Relaxed structures from a DFT study of the reaction O-H* + Ti(OiPr)4 → O-Ti(OiPr)3* + iPrOH (first ligand exchange) on hydroxylated β-Ga2O3(010), with 5.8 terminal OH and 5.8 bridging OH per nm²

They can include metastable forms and reference structures, such as a clean host or a free molecule. Learned potentials proposed many of the starting structures, and made any amorphous part.

A slab (C12Ga48H60O92Ti), relaxed in r2SCAN+rVV10 with the first 64 atoms held:
213
Lattice="11.595 0 0 -2.9132 11.8541 0 0 0 30" pbc="T T F"
H 0.086 2.013 6
H 5.876 2.017 6.003
H 3.481 5.823 6.08
H 9.279 5.826 6.08
H 0.776 6.104 6.14
H 6.575 6.106 6.142
H 3.143 9.469 6.338
H 8.938 9.467 6.337
O 2.661 6.245 6.365
O 8.458 6.245 6.366
O -0.102 5.953 6.536
O 5.697 5.956 6.537
O 2.764 10.25 6.752
O 8.56 10.249 6.75
O -0.211 1.915 6.909
O 5.583 1.913 6.912
H -0.789 7.461 7.335
H 5.008 7.463 7.335
H 4.661 0.448 7.402
H 10.461 0.448 7.402
H -1.98 11.414 7.382
H 3.818 11.414 7.382
H 4.384 3.201 7.571
H 10.173 3.206 7.567
Ga 0.117 4.928 8.009
Ga 5.914 4.929 8.009
Ga 2.827 6.977 7.999
Ga 8.624 6.977 8
O 1.466 0.061 8.066
O 7.263 0.061 8.067
O -1.32 7.886 8.054
O 4.477 7.888 8.054
O 1.3 11.826 8.139
O 7.098 11.827 8.137
O 1.547 3.789 8.156
O 7.344 3.789 8.156
O 4.306 3.982 8.152
O 10.102 3.982 8.155
O 1.374 8.075 8.207
O 7.172 8.075 8.207
Ga 1.709 9.922 8.244
Ga 7.506 9.922 8.243
Ga 1.116 1.959 8.26
Ga 6.912 1.959 8.261
Ga 2.921 4.041 9.534
Ga 8.717 4.042 9.535
Ga 4.236 1.048 9.645
Ga 10.034 1.049 9.644
O 2.686 2.036 9.598
O 8.483 2.036 9.598
O 0.06 5.902 9.586
O 5.857 5.903 9.587
O 2.857 5.961 9.554
O 8.654 5.961 9.555
Ga -0.029 7.827 9.558
Ga 5.768 7.827 9.558
O 0.17 9.835 9.603
O 5.967 9.835 9.604
Ga -1.381 10.825 9.586
Ga 4.416 10.825 9.586
O 2.834 9.941 9.747
O 8.632 9.941 9.747
O 0.026 1.931 9.768
O 5.823 1.93 9.769
O -1.29 7.885 11.041
O 4.512 7.873 11.047
O 7.339 3.849 11.134
O 1.541 3.854 11.134
O 4.147 3.989 11.055
O 9.947 3.975 11.051
Ga -0.037 4.84 11.073
Ga 5.761 4.847 11.083
Ga 2.899 7.004 11.071
Ga 8.702 7.002 11.072
O 1.329 8.013 11.137
O 7.131 8.007 11.143
O 4.394 11.821 11.147
O 4.277 0.044 11.182
O 10.07 0.043 11.184
Ga 1.33 1.876 11.217
Ga 7.124 1.877 11.22
Ga 1.546 9.987 11.215
Ga 7.348 9.986 11.212
O -1.402 11.818 11.153
O 2.772 2.065 12.649
Ga 8.783 4.043 12.569
Ga 2.98 4.06 12.577
O 0.033 5.903 12.575
O 5.852 5.882 12.605
O 2.815 5.979 12.597
O 8.62 5.957 12.588
Ga -0.124 7.822 12.571
Ga 5.681 7.8 12.577
O 5.897 9.792 12.645
Ga 4.345 1.069 12.712
Ga 10.15 1.063 12.72
O 0.168 1.926 12.737
O 5.958 1.937 12.744
O 8.571 2.057 12.663
O 0.092 9.809 12.65
O 2.706 9.935 12.747
O 8.511 9.938 12.742
Ga -1.476 10.817 12.707
Ga 4.322 10.794 12.676
O 4.262 4.003 14.024
O 10.079 3.989 14.022
O -1.419 7.857 14.018
O 4.407 7.864 14.03
Ga 0.062 4.902 14.101
Ga 5.86 4.859 14.134
Ga 8.603 6.948 14.134
Ga 2.809 7 14.131
O 4.281 0.037 14.24
O 10.074 0.024 14.24
Ga 1.415 1.916 14.243
Ga 7.202 1.901 14.246
O 1.619 3.927 14.17
O 7.442 3.899 14.173
O 7.05 7.937 14.179
O 1.231 7.953 14.153
Ga 7.257 9.945 14.227
Ga 1.442 9.959 14.25
O 4.374 11.829 14.21
O -1.431 11.838 14.256
Ga 8.982 3.984 15.538
Ga -0.319 7.856 15.544
O 0.041 1.973 15.647
O 2.776 2.176 15.599
Ga 3.178 4.025 15.562
O 0.08 5.965 15.626
Ga 5.511 7.84 15.558
O 0.053 9.7 15.601
O 5.879 9.706 15.602
Ga 4.247 1.109 15.736
O 5.842 2.058 15.655
O 8.566 2.119 15.677
O 2.838 5.939 15.652
O 5.859 5.922 15.651
O 8.644 5.876 15.662
O 2.796 9.834 15.678
O 8.562 9.895 15.739
Ga 4.397 10.758 15.701
Ga 10.047 1.024 15.787
Ga -1.387 10.812 15.793
H -0.059 2.771 16.205
H 9.158 6.409 16.348
H -0.366 5.47 16.353
H 5.358 5.465 16.375
H 3.336 6.398 16.377
H 8.031 10.327 16.45
H 6.125 2.143 16.621
H 2.476 9.884 16.623
O 10.343 4.016 16.856
O -1.473 7.551 16.979
H 7.524 0.822 17.052
H 7.192 4.072 17.1
O 4.204 4.27 17.067
O 4.51 7.59 17.074
H 1.63 7.951 17.11
O 4.409 11.747 17.24
O 10.295 0.009 17.269
O 4.311 0.26 17.325
H -1.96 8.331 17.261
O -1.216 11.521 17.441
H 4.542 3.487 17.523
H 4.154 8.371 17.517
H 3.393 0.03 17.597
H 0.911 0.154 17.716
H 6.542 11.616 17.678
H 10.053 3.932 17.768
C 7.216 4.153 18.193
C 1.557 7.865 18.201
O 6.185 1.989 18.283
H 0.641 7.325 18.445
O 2.669 10.001 18.379
H 6.314 4.705 18.469
H 8.079 4.755 18.49
H 2.417 7.274 18.526
H 8.197 2.292 18.631
H 0.631 9.758 18.577
Ti 5.815 0.051 18.836
C 7.225 2.779 18.847
C 1.56 9.236 18.861
H 2.884 1.327 19.117
H 5.707 10.517 19.065
H 9.616 0.821 19.879
O 4.489 0.409 19.996
O 4.273 11.641 19.992
C 3.246 1.071 20.124
C 5.47 10.904 20.07
H -0.78 11.076 20.187
C 7.103 2.935 20.356
H 4.097 3.034 20.366
C 1.588 9.067 20.373
C 6.593 11.815 20.543
H 6.212 3.515 20.603
H 4.504 9.054 20.595
H 7.542 11.275 20.56
H 7.973 3.47 20.747
H 2.424 8.43 20.667
H 0.665 8.587 20.709
C 2.248 0.131 20.779
H 7.044 1.966 20.848
H 1.272 0.615 20.861
C 3.434 2.359 20.905
H 1.68 10.027 20.878
H 2.473 2.859 21.045
C 5.278 9.71 20.99
H 6.207 9.142 21.073
H 9.29 0.325 21.55
H -0.327 11.713 21.782
H 3.866 2.149 21.886
H 4.98 10.047 21.985

A slab (C12Ga48H60O92Ti), relaxed in r2SCAN+rVV10 with the first 64 atoms held:
213
Lattice="11.595 0 0 -2.9132 11.8541 0 0 0 30" pbc="T T F"
H 0.086 2.013 6
H 5.876 2.017 6.003
H 3.481 5.823 6.08
H 9.279 5.826 6.08
H 0.776 6.104 6.14
H 6.575 6.106 6.142
H 3.143 9.469 6.338
H 8.938 9.467 6.337
O 2.661 6.245 6.365
O 8.458 6.245 6.366
O -0.102 5.953 6.536
O 5.697 5.956 6.537
O 2.764 10.25 6.752
O 8.56 10.249 6.75
O -0.211 1.915 6.909
O 5.583 1.913 6.912
H -0.789 7.461 7.335
H 5.008 7.463 7.335
H 4.661 0.448 7.402
H 10.461 0.448 7.402
H -1.98 11.414 7.382
H 3.818 11.414 7.382
H 4.384 3.201 7.571
H 10.173 3.206 7.567
Ga 0.117 4.928 8.009
Ga 5.914 4.929 8.009
Ga 2.827 6.977 7.999
Ga 8.624 6.977 8
O 1.466 0.061 8.066
O 7.263 0.061 8.067
O -1.32 7.886 8.054
O 4.477 7.888 8.054
O 1.3 11.826 8.139
O 7.098 11.827 8.137
O 1.547 3.789 8.156
O 7.344 3.789 8.156
O 4.306 3.982 8.152
O 10.102 3.982 8.155
O 1.374 8.075 8.207
O 7.172 8.075 8.207
Ga 1.709 9.922 8.244
Ga 7.506 9.922 8.243
Ga 1.116 1.959 8.26
Ga 6.912 1.959 8.261
Ga 2.921 4.041 9.534
Ga 8.717 4.042 9.535
Ga 4.236 1.048 9.645
Ga 10.034 1.049 9.644
O 2.686 2.036 9.598
O 8.483 2.036 9.598
O 0.06 5.902 9.586
O 5.857 5.903 9.587
O 2.857 5.961 9.554
O 8.654 5.961 9.555
Ga -0.029 7.827 9.558
Ga 5.768 7.827 9.558
O 0.17 9.835 9.603
O 5.967 9.835 9.604
Ga -1.381 10.825 9.586
Ga 4.416 10.825 9.586
O 2.834 9.941 9.747
O 8.632 9.941 9.747
O 0.026 1.931 9.768
O 5.823 1.93 9.769
O 4.149 3.985 11.048
O 9.949 3.978 11.048
O -1.29 7.882 11.043
O 4.508 7.879 11.044
O 1.544 3.849 11.134
O 7.34 3.85 11.132
Ga -0.034 4.839 11.07
Ga 5.763 4.841 11.073
Ga 2.899 7.002 11.075
Ga 8.7 7.004 11.073
O 1.33 8.013 11.14
O 7.13 8.013 11.142
O 4.399 11.818 11.147
O 4.275 0.045 11.189
O 10.072 0.046 11.185
Ga 1.333 1.869 11.218
Ga 7.125 1.873 11.211
Ga 1.547 9.988 11.221
Ga 7.35 9.989 11.213
O -1.401 11.814 11.157
Ga 8.786 4.048 12.562
Ga 2.984 4.05 12.565
O 0.042 5.901 12.572
O 5.854 5.9 12.578
O 2.818 5.969 12.6
O 8.613 5.961 12.591
Ga -0.123 7.82 12.574
Ga 5.675 7.815 12.571
O 5.891 9.797 12.649
Ga 4.351 1.055 12.735
Ga 10.154 1.064 12.723
O 0.173 1.925 12.738
O 5.961 1.927 12.726
O 2.778 2.058 12.658
O 8.576 2.062 12.654
O 0.095 9.8 12.659
O 8.507 9.943 12.747
Ga -1.472 10.809 12.711
Ga 4.317 10.8 12.684
O 2.704 9.937 12.753
O 4.288 4.005 14
O 10.085 3.996 14.01
O -1.418 7.846 14.021
O 4.402 7.845 14.028
Ga 0.073 4.897 14.095
Ga 5.872 4.893 14.103
Ga 2.808 6.972 14.146
Ga 8.595 6.952 14.14
O 10.068 0.031 14.244
Ga 1.415 1.904 14.248
Ga 7.214 1.907 14.218
O 1.632 3.92 14.169
O 7.431 3.905 14.167
O 1.237 7.935 14.168
O 7.048 7.954 14.178
Ga 7.248 9.956 14.232
O 4.366 11.838 14.216
O 4.278 0.025 14.27
Ga 1.456 9.945 14.277
O -1.432 11.83 14.26
Ga 3.209 3.995 15.525
Ga 8.996 3.988 15.527
O 0.034 1.97 15.642
O 5.844 1.981 15.622
O 8.569 2.143 15.643
O 2.779 2.165 15.614
O 0.086 5.951 15.626
O 5.902 5.957 15.618
Ga -0.322 7.845 15.55
Ga 5.501 7.865 15.554
O 0.039 9.689 15.604
O 5.857 9.722 15.611
O 2.883 5.89 15.676
O 8.641 5.867 15.665
O 2.797 9.817 15.689
Ga 4.371 10.78 15.723
Ga 10.026 1.033 15.794
Ga 4.234 1.059 15.797
O 8.542 9.902 15.752
Ga -1.398 10.804 15.8
H -0.051 2.761 16.211
H 5.744 2.784 16.176
H -0.365 5.448 16.346
H 9.158 6.406 16.35
H 5.489 5.484 16.375
H 3.408 6.379 16.372
H 8.009 10.334 16.461
H 2.522 9.808 16.687
O 4.527 4.032 16.859
O 10.344 4.018 16.859
H 7.185 0.879 17.026
O -1.5 7.541 16.968
H 1.581 7.833 16.965
O 4.493 7.55 17.06
H -2.002 8.32 17.229
O 4.334 11.789 17.249
O 10.261 0.024 17.278
O 4.29 0.253 17.407
H 7.263 3.801 17.433
O -1.242 11.527 17.443
H 4.081 8.312 17.496
H 3.372 0.011 17.665
H 0.873 0.14 17.719
H 4.402 3.564 17.693
H 6.498 11.694 17.702
H 10.037 3.956 17.767
C 1.514 7.699 18.05
O 2.642 9.826 18.246
H 2.366 7.077 18.333
H 0.592 7.169 18.289
C 7.288 3.876 18.526
H 0.622 9.575 18.569
O 6.145 1.781 18.748
H 8.195 1.956 18.824
H 6.403 4.439 18.83
H 8.167 4.457 18.824
C 1.565 9.039 18.767
H 5.678 10.349 18.864
Ti 2.88 11.748 18.925
C 7.288 2.491 19.166
H 2.927 1.214 19.383
C 5.466 10.557 19.927
H 9.581 0.506 20.007
O 4.256 11.274 20.01
O 4.424 0.013 20.093
H 4.579 8.606 20.144
H -0.94 10.894 20.093
C 3.251 0.761 20.333
C 1.679 8.782 20.264
H 7.549 10.879 20.407
H 2.523 8.122 20.473
C 6.593 11.396 20.513
H 0.77 8.286 20.616
H 6.283 8.684 20.616
C 5.331 9.22 20.636
C 7.353 2.613 20.684
H 1.802 9.705 20.824
C -0.755 11.68 20.827
H 4.342 2.518 20.921
H 1.228 0.376 20.987
H 8.293 3.077 20.996
H 6.53 3.233 21.046
H 7.281 1.628 21.144
C 3.56 1.873 21.321
H 2.669 2.473 21.514
H 6.407 11.577 21.573
H 5.036 9.375 21.676
H -0.456 11.219 21.771
H 3.909 1.449 22.265

A slab (C12Ga48H60O92Ti), relaxed in r2SCAN+rVV10 with the first 64 atoms held:
213
Lattice="11.595 0 0 -2.9132 11.8541 0 0 0 30" pbc="T T F"
H 0.086 2.013 6
H 5.876 2.017 6.003
H 3.481 5.823 6.08
H 9.279 5.826 6.08
H 0.776 6.104 6.14
H 6.575 6.106 6.142
H 3.143 9.469 6.338
H 8.938 9.467 6.337
O 2.661 6.245 6.365
O 8.458 6.245 6.366
O -0.102 5.953 6.536
O 5.697 5.956 6.537
O 2.764 10.25 6.752
O 8.56 10.249 6.75
O -0.211 1.915 6.909
O 5.583 1.913 6.912
H -0.789 7.461 7.335
H 5.008 7.463 7.335
H 4.661 0.448 7.402
H 10.461 0.448 7.402
H -1.98 11.414 7.382
H 3.818 11.414 7.382
H 4.384 3.201 7.571
H 10.173 3.206 7.567
Ga 0.117 4.928 8.009
Ga 5.914 4.929 8.009
Ga 2.827 6.977 7.999
Ga 8.624 6.977 8
O 1.466 0.061 8.066
O 7.263 0.061 8.067
O -1.32 7.886 8.054
O 4.477 7.888 8.054
O 1.3 11.826 8.139
O 7.098 11.827 8.137
O 1.547 3.789 8.156
O 7.344 3.789 8.156
O 4.306 3.982 8.152
O 10.102 3.982 8.155
O 1.374 8.075 8.207
O 7.172 8.075 8.207
Ga 1.709 9.922 8.244
Ga 7.506 9.922 8.243
Ga 1.116 1.959 8.26
Ga 6.912 1.959 8.261
Ga 2.921 4.041 9.534
Ga 8.717 4.042 9.535
Ga 4.236 1.048 9.645
Ga 10.034 1.049 9.644
O 2.686 2.036 9.598
O 8.483 2.036 9.598
O 0.06 5.902 9.586
O 5.857 5.903 9.587
O 2.857 5.961 9.554
O 8.654 5.961 9.555
Ga -0.029 7.827 9.558
Ga 5.768 7.827 9.558
O 0.17 9.835 9.603
O 5.967 9.835 9.604
Ga -1.381 10.825 9.586
Ga 4.416 10.825 9.586
O 2.834 9.941 9.747
O 8.632 9.941 9.747
O 0.026 1.931 9.768
O 5.823 1.93 9.769
O 4.149 3.985 11.049
O 9.949 3.978 11.048
O -1.29 7.882 11.042
O 4.508 7.879 11.044
O 1.544 3.849 11.135
O 7.341 3.85 11.131
Ga -0.034 4.839 11.07
Ga 5.763 4.841 11.074
Ga 2.899 7.002 11.076
Ga 8.699 7.004 11.073
O 1.33 8.012 11.14
O 7.13 8.014 11.142
O 4.398 11.818 11.148
O 4.275 0.044 11.188
O 10.072 0.046 11.186
Ga 1.333 1.87 11.218
Ga 7.127 1.873 11.211
Ga 1.547 9.987 11.219
Ga 7.349 9.99 11.213
O -1.401 11.814 11.157
Ga 8.785 4.049 12.562
Ga 2.985 4.051 12.567
O 0.042 5.9 12.573
O 5.854 5.9 12.579
O 2.817 5.969 12.601
O 8.613 5.961 12.591
Ga -0.124 7.819 12.574
Ga 5.675 7.815 12.572
O 5.891 9.798 12.649
Ga 4.352 1.057 12.731
Ga 10.154 1.064 12.725
O 0.174 1.924 12.74
O 5.962 1.929 12.726
O 2.778 2.059 12.659
O 8.576 2.062 12.654
O 0.094 9.799 12.658
O 8.506 9.945 12.748
Ga -1.473 10.811 12.711
Ga 4.315 10.8 12.685
O 2.703 9.934 12.752
O 4.288 4.006 14.002
O 10.087 3.997 14.008
O -1.419 7.846 14.02
O 4.401 7.844 14.028
Ga 0.076 4.896 14.096
Ga 5.873 4.893 14.104
Ga 2.808 6.971 14.148
Ga 8.593 6.953 14.139
O 10.067 0.033 14.247
Ga 1.417 1.904 14.25
Ga 7.214 1.907 14.218
O 1.634 3.919 14.172
O 7.432 3.906 14.165
O 1.236 7.934 14.168
O 7.046 7.955 14.177
Ga 7.245 9.958 14.233
O 4.364 11.837 14.217
O 4.28 0.024 14.261
Ga 1.449 9.945 14.269
O -1.43 11.83 14.261
Ga 3.215 3.995 15.53
Ga 8.998 3.991 15.524
Ga -0.323 7.842 15.55
O 0.035 1.969 15.644
O 5.841 1.981 15.618
O 8.567 2.148 15.642
O 2.781 2.164 15.619
O 0.087 5.95 15.627
O 5.901 5.958 15.619
Ga 5.498 7.865 15.555
O 0.038 9.687 15.604
O 5.855 9.722 15.61
O 2.883 5.89 15.678
O 8.639 5.87 15.665
O 2.8 9.811 15.681
Ga 4.373 10.786 15.729
Ga 10.022 1.036 15.798
Ga 4.235 1.055 15.789
O 8.538 9.902 15.753
Ga -1.401 10.801 15.799
H -0.033 2.75 16.226
H 5.759 2.771 16.191
H -0.368 5.446 16.346
H 9.157 6.407 16.349
H 5.492 5.483 16.377
H 3.407 6.381 16.374
H 8.007 10.331 16.465
H 2.511 9.805 16.655
O 4.528 4.037 16.868
O 10.338 4.024 16.864
O -1.496 7.538 16.972
H 1.576 7.866 16.999
H 7.184 0.876 17.057
O 4.491 7.551 17.062
H -1.991 8.317 17.244
O 10.252 0.032 17.283
O 4.328 11.781 17.257
O 4.285 0.186 17.365
O -1.256 11.53 17.439
H 4.087 8.312 17.506
H 7.454 3.691 17.554
H 0.45 11.838 17.639
H 0.859 0.151 17.702
H 4.406 3.558 17.697
H 6.493 11.7 17.715
H 10.018 3.993 17.77
C 1.526 7.705 18.082
H 2.372 7.062 18.335
H 0.599 7.186 18.322
O 2.681 9.82 18.306
C 7.299 3.853 18.626
O 6.103 1.78 18.706
H 6.403 4.467 18.739
H 0.666 9.575 18.673
H 2.929 1.874 18.81
C 1.611 9.029 18.827
H 5.98 9.846 18.775
Ti 2.855 11.752 18.923
H 8.145 4.417 19.031
H 8.081 1.949 19.247
C 7.134 2.511 19.333
C 6.237 10.105 19.805
H 6.857 11.005 19.805
C 2.836 1.83 19.896
H -0.559 11.592 19.927
O 4.208 11.366 20.058
O 1.455 11.823 20.058
H 1.831 2.161 20.17
H 6.824 9.284 20.224
H 3.564 2.514 20.337
C 1.771 8.738 20.315
C 3.079 0.414 20.404
H 2.635 8.088 20.478
H 4.375 9.41 20.584
C 4.974 10.329 20.621
H 0.885 8.218 20.689
C 6.833 2.718 20.812
H 5.912 3.294 20.926
H 1.898 9.655 20.886
H 6.709 1.755 21.306
H 7.643 3.263 21.305
C 2.923 0.324 21.914
C 5.275 10.672 22.07
H 5.874 11.584 22.123
H 1.911 0.604 22.214
H 0.206 11.162 22.257
H 3.63 0.998 22.403
H 5.828 9.863 22.553
H 4.348 10.837 22.62

A slab (C12Ga48H60O92Ti), relaxed in r2SCAN+rVV10 with the first 64 atoms held:
213
Lattice="11.595 0 0 -2.9132 11.8541 0 0 0 30" pbc="T T F"
H 0.086 2.013 6
H 5.876 2.017 6.003
H 3.481 5.823 6.08
H 9.279 5.826 6.08
H 0.776 6.104 6.14
H 6.575 6.106 6.142
H 3.143 9.469 6.338
H 8.938 9.467 6.337
O 2.661 6.245 6.366
O 8.458 6.245 6.366
O -0.102 5.953 6.536
O 5.697 5.956 6.538
O 2.764 10.25 6.752
O 8.56 10.249 6.75
O -0.211 1.915 6.909
O 5.583 1.913 6.912
H -0.789 7.461 7.334
H 5.008 7.463 7.335
H 4.661 0.448 7.402
H 10.461 0.448 7.402
H -1.98 11.414 7.382
H 3.818 11.414 7.382
H 4.384 3.201 7.571
H 10.173 3.206 7.567
Ga 0.117 4.928 8.009
Ga 5.914 4.929 8.009
Ga 2.827 6.977 7.999
Ga 8.624 6.977 8
O 1.466 0.061 8.066
O 7.262 0.062 8.067
O -1.32 7.886 8.054
O 4.476 7.888 8.054
O 1.3 11.826 8.138
O 7.098 11.827 8.137
O 1.547 3.789 8.156
O 7.344 3.789 8.156
O 4.306 3.982 8.152
O 10.102 3.982 8.155
O 1.374 8.075 8.206
O 7.172 8.075 8.206
Ga 1.709 9.922 8.244
Ga 7.506 9.922 8.244
Ga 1.116 1.959 8.26
Ga 6.912 1.959 8.261
Ga 2.921 4.041 9.534
Ga 8.717 4.042 9.535
Ga 4.236 1.048 9.644
Ga 10.034 1.049 9.644
O 2.686 2.036 9.598
O 8.483 2.036 9.598
O 0.06 5.902 9.586
O 5.857 5.903 9.587
O 2.857 5.961 9.554
O 8.654 5.961 9.554
Ga -0.03 7.827 9.558
Ga 5.768 7.827 9.558
O 0.17 9.834 9.603
O 5.967 9.835 9.604
Ga -1.381 10.825 9.586
Ga 4.416 10.825 9.586
O 2.834 9.941 9.747
O 8.632 9.941 9.747
O 0.026 1.931 9.768
O 5.823 1.93 9.769
O 4.151 3.977 11.043
O 9.949 3.983 11.046
O -1.291 7.879 11.041
O 1.54 3.846 11.124
O 7.34 3.852 11.133
Ga -0.033 4.841 11.068
Ga 5.76 4.841 11.07
Ga 2.91 7.007 11.072
Ga 8.691 7.006 11.072
O 4.515 7.885 11.059
O 1.335 8.013 11.145
O 7.128 8.018 11.146
O 4.282 0.042 11.183
O 10.065 0.044 11.186
Ga 1.328 1.863 11.214
Ga 7.13 1.871 11.217
Ga 1.553 9.988 11.214
Ga 7.348 9.987 11.216
O -1.398 11.808 11.157
O 4.392 11.814 11.157
O 2.774 2.048 12.638
Ga 2.977 4.039 12.553
Ga 8.782 4.051 12.558
O 0.06 5.904 12.572
O 5.854 5.909 12.565
O 2.83 5.962 12.587
O 8.623 5.969 12.596
Ga -0.122 7.816 12.562
Ga 5.672 7.823 12.617
Ga 4.357 1.072 12.714
Ga 10.14 1.054 12.734
O 0.163 1.906 12.729
O 5.969 1.935 12.737
O 8.57 2.066 12.659
O 0.096 9.794 12.651
O 5.888 9.805 12.659
Ga -1.479 10.805 12.712
Ga 4.32 10.813 12.712
O 2.71 9.937 12.757
O 8.503 9.939 12.751
O 4.304 3.981 13.973
O 10.086 3.996 13.993
O -1.385 7.849 14.033
O 1.633 3.876 14.115
Ga 0.089 4.868 14.076
Ga 5.867 4.917 14.087
Ga 2.844 6.949 14.135
Ga 8.606 6.992 14.127
O 4.422 7.839 14.086
O 4.269 0.045 14.235
Ga 1.408 1.891 14.23
Ga 7.203 1.913 14.248
O 7.423 3.922 14.186
O 1.29 7.954 14.204
O 7.05 7.954 14.19
Ga 7.22 9.942 14.24
Ga 1.441 9.975 14.232
O 4.356 11.848 14.249
O 10.057 0.028 14.263
O -1.435 11.824 14.262
Ga 3.24 3.954 15.501
Ga 9.005 3.989 15.505
Ga -0.238 7.842 15.525
O 0.025 1.985 15.62
O 2.77 2.154 15.621
O 8.576 2.161 15.631
O 2.765 5.782 15.605
O 0.08 5.919 15.595
O 5.824 5.96 15.617
O 0.048 9.711 15.572
O 5.814 9.713 15.605
O 5.839 1.944 15.685
O 8.671 5.896 15.655
Ga 5.469 7.861 15.735
O 8.535 9.876 15.729
Ga 4.205 1.034 15.796
Ga 10.02 1.036 15.818
O 2.712 10.022 15.806
Ga -1.414 10.79 15.8
Ga 4.414 10.862 15.811
H 5.754 2.741 16.246
H 0.033 2.72 16.255
H -0.376 5.449 16.33
H 5.418 5.361 16.299
H 9.216 6.343 16.344
H 3.077 6.312 16.375
H 8.012 10.272 16.461
H 2.162 10.517 16.481
H 3.228 8.563 16.575
O 4.58 4.011 16.834
O 3.821 7.813 16.789
O 10.278 4.052 16.898
O -1.164 7.551 17.096
H 7.972 7.744 17.16
O 4.334 0.001 17.266
O 10.281 0.051 17.311
O 4.626 11.685 17.403
H 6.963 0.599 17.479
H -1.435 8.361 17.538
O -1.296 11.478 17.461
H 4.274 4.488 17.628
H 0.52 11.704 17.611
H 0.777 0.019 17.733
O 6.029 7.664 17.718
H 6.479 11.75 17.683
H 9.935 4.04 17.795
H 1.296 4.47 17.932
H 7.441 5.454 18.004
C 7.418 7.606 18.091
H 2.577 3.272 18.267
H 0.815 9.123 18.509
O 3.472 5.82 18.61
H 7.511 9.714 18.565
C 1.899 3.999 18.716
C 7.763 6.249 18.681
H 2.808 10.594 18.727
H 8.845 6.176 18.821
Ti 4.382 7.446 18.795
C 7.762 8.755 19.02
H 8.831 8.754 19.254
H 1.223 3.45 19.375
O 3.29 8.719 19.351
C 2.642 5.074 19.501
H 1.003 6.467 19.493
C 1.063 9.582 19.468
C 2.543 9.911 19.538
H 7.267 6.115 19.642
H 0.467 10.491 19.57
H 7.214 8.655 19.955
H 3.299 4.59 20.239
C 1.663 5.985 20.219
H 0.787 8.891 20.267
O 5.202 7.126 20.392
H 2.184 6.765 20.775
H 1.053 5.409 20.918
C 2.94 10.549 20.857
H 4.012 10.749 20.875
H 2.411 11.495 20.984
H 5.961 9.309 21.74
H 2.687 9.893 21.694
C 4.964 7.391 21.76
H 3.968 7.85 21.848
H 4.22 5.398 22.15
H 6.999 7.952 22.216
C 5.993 8.372 22.297
H 5.957 5.6 22.429
C 4.981 6.08 22.531
H 5.795 8.589 23.348
H 4.789 6.256 23.591
